{"formula": "Ti₄RhAg", "case": "(110) slab, ~8 Å thick", "xc": "r2SCAN meta-GGA", "remark": "doubtful: the cells may be in different spin or electronic states, so their differences needn't come from the stated change", "workfunction [eV]": 4.07}
{"formula": "B2 rhodium aluminide", "case": "bismuth on the aluminum site, 1-in-16 replacement", "xc": "WC", "remark": "doubtful: it includes the strain energy of another functional's geometry", "substitution energy [eV]": 4.90}
{"formula": "InAlCl₆", "case": "S_Cl in a sheet, site fraction 1/24", "xc": "BLYP", "valence band maximum below the vacuum level [eV]": 7.15}
{"formula": "(101̄0)-oriented Au₅Cu surface", "sg": "P6̄2m", "case": "17.0 Å thick film", "xc": "r2SCAN meta-GGA", "workfunction [eV]": 4.98}
{"formula": "BaMgGe", "sg": "Pnma", "xc": "HSE06 hybrid DFT", "formation energy [eV per atom]": -0.56}
{"formula": "(100)-oriented MgZnO₂ surface", "sg": "P4̄m2", "case": "14.6 Å thick film", "xc": "HSE06 hybrid DFT", "E_vac − E_CBM [eV]": 3.08}
{"formula": "Pd₂In₃", "sg": "P4/mbm", "xc": "v2-sregTM", "density of electronic states g(E) within roughly 0.2 eV on either side of the Fermi level [states/eV per atom]": 0.366}
{"formula": "LiRaFeF₆", "sg": "P312", "case": "neutral Raᵢ, 27-atom supercell", "xc": "mBEEF", "calculated maximum bandgap in the neighbourhood of the Fermi energy [eV]": 2.509, "calculated gap between the highest occupied and lowest unoccupied levels [eV]": 0.000}
{"formula": "CaSb₂F₁₂", "sg": "C2", "case": "free-standing 2D crystal, 2-layer-thick film", "xc": "r2SCAN+D3(BJ)", "valence band maximum below the vacuum level [eV]": 11.23}
{"formula": "Mo₂IrRh₅", "sg": "Amm2", "case": "neutral v_Rh (site 3 of 3), 32-site supercell, all Δμ = 0 relative to the elemental phases", "xc": "SOGGA", "remark": "doubtful: it includes the strain energy of another functional's geometry", "formation energy E_f [eV]": 3.04}
{"formula": "Ga2SnI6", "sg": "R3", "xc": "HISS", "calculated band gap [eV]": 2.96}
{"formula": "Ge₂SnF₈", "case": "neutral v_F (site 1 of 3) in a sheet, 33-site supercell, all Δμ = 0 relative to the elemental phases", "xc": "SevenNet-l3i5 (machine-learned potential)", "formation energy E_f [eV]": 3.22}
{"formula": "wolframite-type indium vanadate", "sg": "P2/c", "xc": "mBEEF", "calculated maximum bandgap in the neighbourhood of the Fermi energy [eV]": 2.065, "calculated gap between the highest occupied and lowest unoccupied levels [eV]": 2.065}
{"formula": "(001)-oriented cementite-type Cr₃C surface", "case": "11.2 Å thick film", "xc": "MGGAC", "density of electronic states g(E) within roughly 0.2 eV on either side of the Fermi level [states/eV per atom]": 0.712}
{"formula": "(110)-oriented FeCo₂Al₃ surface", "sg": "P4/mmm", "case": "8.0 Å thick film", "xc": "r2SCAN meta-GGA", "remark": "doubtful", "E_surf [J/m2]": 2.07}
{"formula": "AgTaSe₂S", "sg": "Cmc2₁", "xc": "PET-OMAD-S (machine-learned potential)", "formation energy [eV per atom]": -0.60}
{"formula": "Cr₄CuTe₈", "sg": "F4̄3m", "xc": "SevenNet-l3i5 (machine-learned potential)", "bulk modulus K [GPa]": 37}
{"formula": "(112̄0)-oriented Eu₂PI surface", "sg": "R3̄m", "case": "6.4 Å thick film", "xc": "r2SCAN meta-GGA", "calculated band gap [eV]": 0.00}
{"formula": "titanium trisulfide", "sg": "Cmcm", "case": "free-standing 2D crystal, 2-layer-thick film", "xc": "HSE06+D3", "E_vac − E_CBM [eV]": 4.69}
{"formula": "boron monoselenide", "sg": "P3̄m1", "case": "free-standing 2D crystal, 3-layer-thick film", "xc": "HSEsol", "E_vac − E_CBM [eV]": 2.64}
{"formula": "CaV2O6", "sg": "C2/c", "case": "Sn substituting for V, 1 in 8", "xc": "DFT (PBEsol)", "remark": "doubtful", "calculated maximum bandgap in the neighbourhood of the Fermi energy [eV]": 2.214}
{"formula": "Mg3La4", "sg": "Cmmm", "case": "neutral Mg vacancy (site 2 of 2), 28-atom cell", "xc": "r2SCAN meta-GGA", "density of electronic states g(E) within roughly 0.4 eV on either side of the Fermi level [states/eV per atom]": 1.336}
{"formula": "BaPtSnGe₂", "sg": "I4mm", "case": "Pd_Pt, site fraction 1/5", "xc": "r2SCAN meta-GGA", "substitution energy [eV]": 0.39}
{"formula": "Ga₅BAs₆", "sg": "P1", "case": "Al_B, site fraction 1/4", "xc": "HLE16", "calculated maximum bandgap in the neighbourhood of the Fermi energy [eV]": 0.758, "calculated gap between the highest occupied and lowest unoccupied levels [eV]": 0.758}